First-principles data

formula	symmetry	case	experimental value	functional	remark	result
α-bismuth ferrite	-	under biaxial strain of +1% in the (10$\bar{1}$0) plane	unstrained BiFeO3 (R3c): density 8.37 g/cm³; unstrained BiFeO3 (rhombohedrally distorted perovskite R3c): a = 5.58, c = 13.9 Å	DFT-HSE06	-	lattice constant c 14.12 Å; density 8.179 g/cm³; mean distance to the nearest neighbour 1.995 Å; shortest distance from O to its first shell of neighbours 1.940 Å; longest distance from O to its first shell of neighbours 2.617 Å; strain normal to the (10-10) plane -0.799 %
NiAs-type titanium monosulfide	-	under biaxial strain of -2.4% in the (10$\bar{1}$0) plane	unstrained TiS (NiAs type, P63/mmc): a = 3.3, c = 6.44 Å (low-temperature form); unstrained TiS (P63/mmc): density 4.46 g/cm³	DFT-r2SCAN	-	lattice constant c 6.262 Å; density 4.584 g/cm³; mean distance to the nearest neighbour 2.445 Å; shortest distance from S to its first shell of neighbours 2.445 Å; longest distance from S to its first shell of neighbours 2.467 Å; strain normal to the (10-10) plane 2.494 %
AgCo$_{7}$	P4/mmm	-	-	DFT-r2SCAN	doubtful: two programs disagree under PBEsol	lattice constant c 14.29 Å
lanthanum sulfide iodide	R$\bar{3}$m	-	-	r²SCAN+D3(BJ)	doubtful: two programs disagree under rev-vdW-DF2	lattice constant c 32.89 Å
Ag$_{8}$SF$_{6}$	R$\bar{3}$	under biaxial strain of +0.5% in the (10$\bar{1}$0) plane	-	DFT-r2SCAN	-	lattice constant c 9.936 Å; density 7.006 g/cm³; mean distance to the nearest neighbour 2.209 Å; shortest distance from Ag to its first shell of neighbours 2.176 Å; longest distance from Ag to its first shell of neighbours 2.294 Å; strain normal to the (10-10) plane -0.827 %
LaPdGe$_{2}$Si	I4mm	under biaxial strain of -2% in the (100) plane	-	DFT-r2SCAN	-	lattice constant c 9.557 Å; density 7.243 g/cm³; mean distance to the nearest neighbour 2.583 Å; shortest distance from Ge to its first shell of neighbours 2.480 Å; longest distance from Ge to its first shell of neighbours 2.612 Å; strain normal to the (100) plane 2.136 %
Ba$_{3}$Sc$_{4}$O$_{9}$	R$\bar{3}$	under biaxial strain of +4.5% in the (11$\bar{2}$0) plane	-	DFT-r2SCAN	-	lattice constant c 24.88 Å; density 4.975 g/cm³; mean distance to the nearest neighbour 2.226 Å; shortest distance from Sc to its first shell of neighbours 2.082 Å; longest distance from Sc to its first shell of neighbours 2.352 Å; strain normal to the (11-20) plane -2.396 %
FeOCl-type hafnium nitride chloride	-	-	-	r²SCAN+D3(BJ)	doubtful: two programs disagree under rev-vdW-DF2	lattice constant c 8.015 Å
Mg3AgGa2Al3	P-62m	-	-	DFT-r2SCAN	doubtful: two programs disagree under PBEsol	lattice constant c 4.128 Å
SnO	Pmn21	-2% biaxial strain in the (001) plane	-	r²SCAN+rVV10	doubtful	lattice constant c 4.139 Å
Sr$_{2}$AsI	R$\bar{3}$m	-	-	DFT-r2SCAN	doubtful: two programs disagree under PBEsol	lattice constant c 23.54 Å
Cd$_{3}$Hg$_{2}$Se$_{5}$	R3m	under biaxial strain of -1% in the (10$\bar{1}$0) plane	-	DFT-r2SCAN	-	lattice constant c 52.66 Å; density 6.518 g/cm³; mean distance to the nearest neighbour 2.652 Å; shortest distance from Hg to its first shell of neighbours 2.665 Å; longest distance from Hg to its first shell of neighbours 2.668 Å; strain normal to the (10-10) plane 1.121 %
rhombohedral Rb₂InBiI₆	R3̄	(112̄0) biaxial strain, ε = -1.2%	-	DFT-PBEsol	-	lattice constant c 20.66 Å; density 4.548 g/cm³; mean distance to the nearest neighbour 3.202 Å; shortest distance from Rb to its first shell of neighbours 3.673 Å; longest distance from Rb to its first shell of neighbours 3.859 Å; strain normal to the (11-20) plane 1.308 %
Ta$_{3}$Cr	P4/mmm	under biaxial strain of +2% in the (100) plane	-	DFT-r2SCAN	-	lattice constant c 6.731 Å; density 14.79 g/cm³; mean distance to the nearest neighbour 2.747 Å; shortest distance from Cr to its first shell of neighbours 2.699 Å; longest distance from Cr to its first shell of neighbours 2.699 Å; strain normal to the (100) plane -2.239 %
Lu$_{2}$OSeF$_{2}$	R$\bar{3}$m	under biaxial strain of +1% in the (11$\bar{2}$0) plane	-	DFT-r2SCAN	-	lattice constant c 42.17 Å; density 8.960 g/cm³; mean distance to the nearest neighbour 2.341 Å; shortest distance from F to its first shell of neighbours 2.216 Å; longest distance from F to its first shell of neighbours 2.519 Å; strain normal to the (11-20) plane -0.849 %
BaCu$_{3}$	R$\bar{3}$m	-	-	DFT-r2SCAN	doubtful: two programs disagree under PBEsol	lattice constant c 16.46 Å
SrHg3Ga	I4mm	+0.75% uniaxial strain along [100]	-	DFT-r2SCAN	-	lattice constant c 11.36 Å; density 9.885 g/cm³; mean distance to the nearest neighbour 2.835 Å; shortest distance from Sr to its first shell of neighbours 3.546 Å; longest distance from Sr to its first shell of neighbours 3.776 Å; mean transverse strain -0.193 %
CaZrBi$_{2}$	R$\bar{3}$m	-1.2% uniaxial strain parallel to [1$\bar{1}$00]	-	DFT-r2SCAN	-	lattice constant c 22.50 Å; density 7.629 g/cm³; mean distance to the nearest neighbour 3.057 Å; shortest distance from Bi to its first shell of neighbours 3.009 Å; longest distance from Bi to its first shell of neighbours 3.204 Å; mean transverse strain 0.372 %
BaSr$_{4}$N$_{2}$Se$_{2}$	C2/m	-	-	DFT-r2SCAN	doubtful: two programs disagree under PBEsol	lattice constant c 8.097 Å
Ti5V3	P4/mmm	-	-	DFT-r2SCAN	doubtful	lattice constant c 12.66 Å
Au2HgGeTe4	I-42m	+0.5% uniaxial strain along [100]	-	DFT-r2SCAN	-	lattice constant c 12.36 Å; density 7.709 g/cm³; mean distance to the nearest neighbour 2.700 Å; shortest distance from Te to its first shell of neighbours 2.656 Å; longest distance from Te to its first shell of neighbours 2.883 Å; mean transverse strain -0.212 %
TlScCdF$_{6}$	P312	-	-	DFT-HSE06	doubtful: two programs disagree under PBEsol	lattice constant c 5.879 Å
Ba$_{2}$O	P4/nmm	-	-	DFT-PBEsol	-	lattice constant c 9.258 Å; density 4.082 g/cm³
Zr$_{2}$Ag$_{3}$	P4/nmm	under biaxial strain of -1% in the (100) plane	-	DFT-r2SCAN	-	lattice constant c 15.48 Å; density 8.735 g/cm³; mean distance to the nearest neighbour 2.898 Å; shortest distance from Ag to its first shell of neighbours 2.857 Å; longest distance from Ag to its first shell of neighbours 3.572 Å; strain normal to the (100) plane 1.625 %
reidite-type hafnium silicate	-	under biaxial strain of -2.4% in the (110) plane	unstrained HfSiO4 (scheelite type, I41/a): a = 4.719, c = 10.433 Å, density 7.76 g/cm³	DFT-r2SCAN	-	lattice constant c 10.21 Å; density 7.948 g/cm³; mean distance to the nearest neighbour 1.717 Å; shortest distance from Si to its first shell of neighbours 1.634 Å; longest distance from Si to its first shell of neighbours 1.648 Å; strain normal to the (110) plane 1.867 %
TiIrPtNi	Pmmm	-	-	DFT-r2SCAN	doubtful: the cells may be in different spin or electronic states, so their differences needn't come from the stated change	lattice constant c 3.910 Å
BaCo2F6	P-31m	+1.6% uniaxial strain along [11-20]	-	DFT-HSE06	-	lattice constant c 5.511 Å; density 4.287 g/cm³; mean distance to the nearest neighbour 2.113 Å; shortest distance from Co to its first shell of neighbours 2.051 Å; longest distance from Co to its first shell of neighbours 2.065 Å; mean transverse strain -0.623 %
Cd$_{4}$S$_{3}$Se	I4/mmm	-1% uniaxial strain parallel to [100]	-	DFT-r2SCAN	-	lattice constant c 11.05 Å; density 6.215 g/cm³; mean distance to the nearest neighbour 2.715 Å; shortest distance from Cd to its first shell of neighbours 2.689 Å; longest distance from Cd to its first shell of neighbours 2.835 Å; mean transverse strain 0.291 %
GaAl$_{2}$NP$_{2}$	P3m1	under biaxial strain of -0.5% in the (0001) plane	-	DFT-HSE06	doubtful: the cell may not be fully relaxed	lattice constant c 9.037 Å; strain normal to the (0001) plane 0.366 %
bromellite (beryllium oxide)	-	under biaxial strain of -1% in the (10$\bar{1}$0) plane	unstrained BeO (wurtzite, P63mc): a = 2.698, c = 4.379 Å, density 3.01 g/cm³ (X-ray density)	DFT-r2SCAN	-	lattice constant c 4.332 Å; density 3.066 g/cm³; mean distance to the nearest neighbour 1.636 Å; shortest distance from Be to its first shell of neighbours 1.636 Å; longest distance from Be to its first shell of neighbours 1.643 Å; strain normal to the (10-10) plane 0.467 %
NiCoS$_{2}$	P$\bar{4}$m2	+0.5% uniaxial strain parallel to [100]	-	rVV10	-	lattice constant c 4.887 Å; density 4.523 g/cm³; mean distance to the nearest neighbour 2.231 Å; shortest distance from S to its first shell of neighbours 2.231 Å; longest distance from S to its first shell of neighbours 2.233 Å; mean transverse strain -0.186 %
dimanganese boride	I4/mcm	under biaxial strain of -1% in the (100) plane	unstrained Mn2B (CuAl2 type, I4/mcm): a = 5.148, c = 4.208 Å (X-ray diffraction), density 7.19 g/cm³ (X-ray density, X-ray diffraction)	DFT-r2SCAN	-	lattice constant c 4.030 Å; density 7.903 g/cm³; mean distance to the nearest neighbour 2.095 Å; shortest distance from B to its first shell of neighbours 2.015 Å; longest distance from B to its first shell of neighbours 2.149 Å; strain normal to the (100) plane 0.833 %